r2SCAN+rVV10 gives BaSe₂ (C2/c) an elastic modulus of 34 GPa.
Boltzmann equation in r2SCAN predicts that ZnAl₂SiN₄ (I-42m) (temperature: 300) has a directionally averaged lattice thermal conductivity κ_L at room temperature from the r2SCAN phonon BTE of 70.46 W/m-K, a κ_lat along the lowest-conductivity axis (T = 300 K, r²SCAN) of 69.6 W/m-K, a max/min LTC anisotropy at room temperature (DFT-r2SCAN + BTE) of 1.04, an average phonon linewidth-to-frequency ratio at room temperature from the Boltzmann transport equation with r2SCAN of 0.41 % and a coherence fraction κ_C/(κ_P + κ_C) at room temperature from r2SCAN BTE calculations of 0.24 %.
DFT-r2SCAN gives TlSn₂Br₅ (I4/mcm) a bulk elastic modulus of 14 GPa.
r2SCAN, intrinsic part, bands filled at 300 K predicts that IrPdGe (Pnma) has an intrinsic spin Hall conductivity calculated with r²SCAN of 320 ħ/e S/cm.
DFT-HSE06 gives defect chalcopyrite ZnGa₂S₄ (I-4) (temperature: 300) a lattice thermal cond. κ_latt ∥ c (T = 300 K, HSE06, Boltzmann eq.) of 19.31 W/m-K.
r2SCAN+rVV10 gives Cu₂Ag₂Sn (P2₁/m) a magnetic moment of 0.00 Bohr magnetons per atom.
vdW-DF-cx predicts that Mg₈GeSb (P4mm) has a magnetic moment of 0.00 Bohr magnetons per atom.
r2SCAN, for the best-conducting or the mean polarisation gives Ta2O3F3 (R-3m) (wavelength: 633, thickness: 10) a ħω_p of the lowest plasmon (most conductive polarisation or polarisation average) of 2.09 eV.
strained cells' stresses (r2SCAN) gives AgCuSiTe3 (Cc) (temperature: 300, bands: hse06, carriers: holes, doping: 19) a P-wave modulus M as provided to AMSET of 79 GPa.
r2SCAN+rVV10 gives MgBe₃S₄ (Pmn2₁) a magnetic moment of 0.00 Bohr magnetons per atom.
harmonic phonons in HSE06 (as a correction to r2SCAN's) gives rhombohedral perovskite KNbO₃ (element: O) a HSE06 rms displacement of O along one axis at 0 K of 0.0571 angstrom and a HSE06 rms displacement of O along one axis at 298 K of 0.082 angstrom.
DFT-r2SCAN gives Cd2Se3S (P21) a volume of 23.9 Å3/atom.
DFT-PBEsol gives AlZr₄N₃ (P6₃/mmc) a calculated electronic band gap of 0.00 eV.
DFT-HSE06 predicts that AgBi₃O₆ (P2₁/c) has a calculated minimum vertical gap between the valence and conduction bands of 2.30 eV and a calculated band gap including spin-orbit coupling of 2.17 eV.
DFT-r2SCAN gives Cu3Ag3PbSn3Si6P12 (R3m) a volume of 19.3 Å3/atom.
DD-r2SCANH with spin-orbit coupling gives Ag₂CdSiTeS₃ (Cm) a calculated electronic band gap of 1.81 eV.
DFT-r2SCAN gives Ni4Be3Si2 (R-3m) a r2SCAN resistivity of a square wire of width 8 nm at room temperature of 20.7 uOhm cm.
DFT-r2SCAN gives the (100) surface of HfZrRu2 (Fm-3m) a γ_surf of 2.54 J/m2.
r2SCAN+rVV10 predicts that Sr₂Pr₃As₄Br (P6₃/mmc) (temperature: 300) (remark: without scattering by electrons) has a maximum directional lattice thermal conductivity at room temperature from the Boltzmann transport equation with r2SCAN of 4.41 W/m-K, a direction-averaged phonon thermal conductivity of the isotopically pure crystal at room temperature from the Boltzmann transport equation with r2SCAN of 3.41 W/m-K, a lattice thermal conductivity κ_a at room temperature from r2SCAN BTE calculations of 4.41 W/m-K, a κ_L along b at room temperature (r2SCAN, phonon BTE) of 4.41 W/m-K and a phonon thermal conductivity along the c axis at room temperature from r2SCAN Boltzmann transport calculations of 1.33 W/m-K.
DFT-r2SCAN gives a (103)-oriented Mg₃InGaSn₃Sb₈ surface (P-4) a γ_surf of 0.55 J/m2.
DFT-r2SCAN gives the (102) surface of Pd5AgHg2 (P4/mmm) a γ_surf of 1.31 J/m2.
DFT-r2SCAN gives Mn₃FeCrS₅ (P3m1) a site magnetic moment (max.) of 4.26 μB, a spontaneous magnetization of 0.00 T, a modulus of the electron spin polarization P(E_F) of 0.00 % and a FM stabilisation energy against the most favourable competing order of -120 meV per magnetic atom.
DFT-r2SCAN predicts that AlF3 (P4/nmm) has a total (electronic + ionic) dielectric constant of 4.7. Measurements on AlF3 (R-3c) find a static permittivity of 6.
HSE06, with r2SCAN's spin-orbit correction gives BiS2 (C2/m) (wavelength: 530, thickness: 500, diameter: 5, bias: 0, gap: HSE06, bands: semilocal) a calculated energy gap of the photodiode's absorbing layer of 1.36 eV.